pseudomorphic Ni film on Pt(110) | RPBE (remark: the same calculation in r2SCAN+rVV10 missed its lab check on wetting; two layers have merged into one denser, buckled layer) | energy per atom to add monolayer 3 from the unstrained bulk metal: -0.08 eV
pseudomorphic iron on a bare TiN (111) surface terminated by titanium | rev-vdW-DF2 (remark: the same calculation in r2SCAN+rVV10 missed its lab check on wetting; the slab's magnetism may be an artefact) | energy per atom to add monolayer 3 from the unstrained bulk metal: 0.56 eV
coherently strained Zr film on bare cubic TaN(100) | DFT-PBEsol (remark: the same calculation in r2SCAN+rVV10 missed its lab check on wetting; a layer relaxed to another structure in this method; a soft, vacancy-free slab, unlike the real crystal; the slab's layers can slide, which moves energies by 0.2 eV) | energy per atom to add monolayer 3 from the unstrained bulk metal: -0.15 eV
epitaxial Re film lattice-matched in plane to single-layer WSe₂ | r2SCAN+rVV10 (remark: this method missed its lab check on wetting) | energy per atom to add monolayer 3 from the unstrained bulk metal: 1.69 eV
pseudomorphic Co on Au(110) | r2SCAN+rVV10 (remark: this method missed its lab check on wetting; two layers have merged into one denser, buckled layer; the reference is hcp Co, though this method puts fcc lower) | energy per atom to add monolayer 3 from the unstrained bulk metal: -0.12 eV | energy to add 2 monolayers together from the unstrained bulk metal, per cell with one atom in each: 1.64 eV
epitaxial Zn film lattice-matched in plane to single-layer WS₂ | rev-vdW-DF2 (remark: the same calculation in r2SCAN+rVV10 missed its lab check on wetting) | energy per atom to add monolayer 3 from the unstrained bulk metal: 0.15 eV
pseudomorphic W film on Ag(100) | RPBE (remark: the same calculation in r2SCAN+rVV10 missed its lab check on wetting; a layer relaxed to another structure in this method) | energy per atom to add monolayer 3 from the unstrained bulk metal: 0.68 eV
pseudomorphic Pd film on Al(110) | rev-vdW-DF2 (remark: the same calculation in r2SCAN+rVV10 missed its lab check on wetting) | energy per atom to add monolayer 3 from the unstrained bulk metal: 0.06 eV
pseudomorphic Mg on bare cubic TaN(100) | r2SCAN+rVV10 (remark: this method missed its lab check on wetting; a soft, vacancy-free slab, unlike the real crystal; the slab's layers can slide, which moves energies by 0.2 eV) | energy per atom to add monolayer 3 from the unstrained bulk metal: 0.02 eV
pseudomorphic Co on Al(110) | rev-vdW-DF2 (remark: the same calculation in r2SCAN+rVV10 missed its lab check on wetting; two layers have merged into one denser, buckled layer; includes a change of the substrate itself; a form with a torn or sheared substrate is lower) | energy per atom to add monolayer 3 from the unstrained bulk metal: -0.33 eV | energy to add 3 monolayers together from the unstrained bulk metal, per cell with one atom in each: 0.67 eV
pseudomorphic Ru film on Au(110) | rev-vdW-DF2 (remark: the same calculation in r2SCAN+rVV10 missed its lab check on wetting; two layers have merged into one denser, buckled layer) | energy per atom to add monolayer 3 from the unstrained bulk metal: 0.19 eV
pseudomorphic V on Cu(110) | RPBE (remark: the same calculation in r2SCAN+rVV10 missed its lab check on wetting; a layer relaxed to another structure in this method) | energy per atom to add monolayer 3 from the unstrained bulk metal: 0.14 eV